Simulation summary

rev-vdW-DF2//r2SCAN+rVV10 predicts that the reaction AlHMe2 → C2H6Al* + H* (by C-H scission, on the surface's metal atoms; AlHMe2 = hydridodimethylaluminium) at a full inhibitor layer of butanethiol (bound by BuSH → C4H9S* + ½ H2; 5.6 per nm²), less one molecule per cell, on pristine (100) surface of TiN (in-plane cell area 1.78 nm²) (remark: not checked against measurements; other bonds change too; the inhibitors move aside, over an unknown barrier; the reference layer relaxed to a lower form) has an energy of the adsorbed products relative to the separated reactants of 0.24 eV. rev-vdW-DF2//r2SCAN+rVV10 gives the reaction Mo(CO)6 → MoC6O6* (in which its C bonds to the surface's O) on pristine amorphous HfO₂ (in-plane cell area 1.19 nm²) (remark: not checked against measurements; one patch of a glass that a learned potential made) an energy of the adsorbed products relative to the separated reactants of -0.94 eV. rev-vdW-DF2//r2SCAN+rVV10 gives the reaction O-H* + Ir(MeCp)(chd) → O-Ir(MeCp)(chd·H)* (Ir(MeCp)(chd) = (1,3-cyclohexadiene)(methylcyclopentadienyl)iridium) on methylated amorphous SiO₂ with 2.8 Si-CH₃/nm² and 1.4 OH/nm² (model of SiOCH) (in-plane cell area 1.45 nm²) (remark: not checked against measurements; one patch of a glass that a learned potential made; the slab may have a lower form) an energy of the adsorbed products relative to the separated reactants of -0.46 eV. rev-vdW-DF2//r2SCAN+rVV10 predicts that the reaction Ru(tmm)(CO)3 → Ru(tmm)(CO)3* (between the inhibitors; Ru(tmm)(CO)3 = tricarbonyl(trimethylenemethane)ruthenium) at a full inhibitor layer of (dimethylamino)dimethyl(octyl)silane (bound by SiMe2(nOct)(NMe2) → SiC12H28N* + ½ H2; 1.9 per nm²), less one molecule per cell, on bare ruthenium(0001) (in-plane cell area 1.57 nm²) (remark: not checked against measurements; the reference layer relaxed to a lower form) has an energy of the adsorbed products relative to the separated reactants of -2.78 eV.